Simulation summary

## Ag2Y8CdMg5 (I4/mmm, No. 139)
DFT-r2SCAN results
D_calc: 4.569 g cm⁻³
average nearest-neighbor distance: 3.225 Å
a-axis length: 5.296 Å
c-axis length: 30.08 Å
mean interatomic distance between magnesium and its 8 nearest neighbouring atoms: 3.279 Å
mean interatomic distance between cadmium and its 8 nearest neighbouring atoms: 3.263 Å

## Ta5Ti (P2_1/m, No. 11), (001) slab, 16.0-Å-thick slab
DFT-HSE06 results
E_vac − EF: 3.83 eV